| Compound | Symmetry | Case | Functional | D(E) averaged from about 0.2 eV below to about 0.2 eV above EF [states/eV per atom] | Spin polarisation of the electronic states near the Fermi level [%] | Largest local spin magnetic moment μ_spin [Bohr magnetons] |
|---|---|---|---|---|---|---|
| TaV3Te8 | R-3m | isolated sheet, 2 layers | rev-vdW-DF2 | 0.397 | -7.68 | 1.278 |